Computed values

HSE06 ΔSCF on r2SCAN+rVV10 geometries predicts that a C atom (in a molecule with no bond to the surface; bonded to 2 O and C) of intact adsorbed CF3COOH on amorphous SiO2 with 4.1 Si-CH3 per nm² (coverage 0.69 per nm²) (remark: not checked against measurements; one small patch, and a learned potential made the glass; less sure, as electrons probably drifted into a level that the hole pulls down) has a C 1s core-level shift (CLS) from the line of C with bonds to 2 O and to C in gas-phase CF3COOH of -1.62 eV.

PBEsol ΔSCF on r2SCAN+rVV10 geometries predicts that a C atom (in C6H8Ru; bonded to H, 2 C and Ru; one of 4 alike) of reacted (benzene)(1,3-cyclohexadiene)ruthenium (split into C6H8Ru (on Mo and O) and C6H6 (with no bond to the surface)) on O-covered Mo(110) (0.50 ML, threefold sites, 2×1) (surface coverage 0.89 nm⁻²) (remark: not checked against measurements; other products may be lower) has a core-level C 1s binding-energy shift (relative to C bonded to H, 2 C and Ru in gaseous Ru(C6H6)(chd), 1.42, 1.43 and 2.13 Å from its heavy neighbours, after adding the adsorbate-free surface's work function) of -0.33 eV.

PBEsol ΔSCF on r2SCAN+rVV10 geometries predicts that a C atom (bonded to F and 2 C, and to Ru of the surface; one of 2 alike) of intact adsorbed hexafluorobutadiene on clean RuAl(110) surface (surface coverage 1.00 nm⁻²) (remark: not checked against measurements; at best metastable, as a reacted form is lower) has a core-level C 1s binding-energy shift (relative to C bonded to 2 C and F in gaseous C4F6, after adding the adsorbate-free surface's work function) of -3.18 eV.

r2SCAN ΔSCF on r2SCAN+rVV10 geometries gives a C atom (bonded to 2 H, N and C; one of 4 alike) of intact adsorbed Hf(NEtMe)4 on clean (0001) face of Al2O3 in the alpha phase (surface coverage 0.73 nm⁻²) (remark: not checked against measurements) a XPS chemical shift of C 1s vs. C bonded to 2 H, N and C in Hf(NEtMe)4(g) of -0.31 eV, an initial-state part of the C 1s shift (relative to C bonded to 2 H, N and C in gaseous Hf(NEtMe)4) of 0.63 eV and a final-state (screening) part of the C 1s shift (relative to C bonded to 2 H, N and C in gaseous Hf(NEtMe)4) of -0.94 eV.

RPBE ΔSCF on r2SCAN+rVV10 geometries predicts that a C atom (in C2H5Zn; bonded to 2 H, C and Zn) of the adsorbed product of the step ZnEt2 → ZnEt* + Et* on Ru(0001), with a quarter layer of O in hcp hollows (2×2) (coverage 0.99 per nm²) (remark: not checked against measurements; the product may have lower forms) has a core-level C 1s binding-energy shift (relative to C bonded to 2 H, C and Zn in gaseous ZnEt2, after adding the adsorbate-free surface's work function) of -1.12 eV.

RPBE ΔSCF on r2SCAN+rVV10 geometries gives a C atom (in C9H9O3Ru; bonded to O and Ru, and to Pt of the surface; one of 2 alike) of the adsorbed product of the step Ru(dmbd)(CO)3 → C9H9O3Ru* + H* (Ru(dmbd)(CO)3 dissociates at a C-H bond of one of the diene's methyls; dmbd = 2,3-dimethylbutadiene) on bare Pt(111) surface (surface coverage 0.94 nm⁻²) (remark: not checked against measurements; the program warned about the relaxation's electronic state; the product may have lower forms) a chemical shift ΔEb of the C 1s photoelectron line, aligned to vacuum by adding the pre-adsorption work function and referred to C attached to O and Ru in gas-phase Ru(dmbd)(CO)3 of -1.48 eV.

HSE06 ΔSCF on r2SCAN+rVV10 geometries gives a C atom (in C2H7InNO; bonded to 3 H and N; one of 2 alike) of the adsorbed product of the step O-In(NMe2)2* + H2O → O-In(NMe2)(OH)* + HNMe2 (earlier: In(NMe2)3 monomer binds at O-H and loses NMe2 as HNMe2) on a-InGaZnO4 (6.9 OH/nm²) (surface coverage 0.86 nm⁻²) (remark: not checked against measurements; one small patch, and a learned potential made the glass; the surface is metastable, as it has a lower form; the product may have lower forms) a core-level C 1s binding-energy shift (relative to C bonded to 3 H and N in gaseous In(NMe2)3) of -0.13 eV.

PBEsol ΔSCF on HSE06 geometries gives a C atom (bonded to 1 C at 1.53 Å and 3 Si at 1.98 to 1.99 Å; 1.6 Å from the defect's centre; 3.2 Å into the 4H-SiC from the interface at the C face (000-1) of 4H-SiC) at a Si vacancy (charge +2; 3.9 Å into the 4H-SiC from the interface at the C face (000-1) of 4H-SiC) in a stack of SiO2/4H-SiC stack with (0001) and (000-1) interfaces (model 4) (remark: atoms' shifts narrowly missed their lab check; one small model of the interface; atoms move off their sites) a C 1s core-level shift relative to the same atom in the defect-free structure of 1.64 eV, an initial-state term of ΔEB(C 1s) relative to the same atom in the defect-free model of 1.84 eV and a ΔEB^final(C 1s), screening term only, vs. the same atom without the defect of -0.20 eV.

r2SCAN ΔSCF on r2SCAN+rVV10 geometries predicts that a C atom (bonded to O and Ni; one of 2 alike) of intact adsorbed Ni(CO)4 on bare NiAl(110) (coverage 1.08 per nm²) (remark: not checked against measurements; partly dissociated, with a bond stretched by over 18%; at best metastable, as a reacted form is lower) has a ΔBE(C 1s) vs. C bonded to O and Ni in Ni(CO)4(g), bare-surface work function added of -2.71 eV, an initial-state part of the C 1s shift (relative to C bonded to O and Ni in gaseous Ni(CO)4, after adding the adsorbate-free surface's work function) of 0.28 eV and a final-state (screening) part of the C 1s shift (relative to C bonded to O and Ni in gaseous Ni(CO)4, after adding the adsorbate-free surface's work function) of -2.99 eV.

HSE06 ΔSCF on r2SCAN+rVV10 geometries gives a C atom (in C9H24HfN3; bonded to 3 H and C; one of 3 alike) of the adsorbed product of the step N-H* + Hf(NEtMe)4 → N-Hf(NEtMe)3* + HNEtMe on NH2- and NH-covered beta-phase Si3N4(0001) (6.0 and 6.0 per nm², respectively) (surface coverage 0.67 nm⁻²) (remark: not checked against measurements; the product may have lower forms) a C 1s binding energy shift relative to C bonded to 3 H and one C in gas-phase Hf(NEtMe)4 of -1.40 eV.

HSE06 ΔSCF on r2SCAN+rVV10 geometries gives a C atom (in C4H9O; bonded to 2 H, O and C) of reacted butanal (turned into C4H9O (with H from the slab, on Si)) on Si(100)-(2×1), with one H on each dimer atom (coverage 0.85 per nm²) (remark: not checked against measurements; other products may be lower) a core-level C 1s binding-energy shift (relative to C bonded to H, O and C in gaseous butanal) of -3.05 eV.

PBEsol ΔSCF on r2SCAN+rVV10 geometries gives a C atom (in C4H12N, which has no bond to the surface; bonded to 2 H and 2 C; one of 2 alike) of reacted BuNH2 (turned into C4H12N (with H from the slab, with no bond to the surface)) on hydroxylated (001) surface of anatase TiO2 with 4.7 terminal OH groups per nm² (surface coverage 0.78 nm⁻²) (remark: not checked against measurements; the real surface's full reconstruction is left out; other products may be lower) a core-level C 1s binding-energy shift (relative to C bonded to 2 H and 2 C in gaseous BuNH2, 1.52 and 1.52 Å from its heavy neighbours) of -0.05 eV.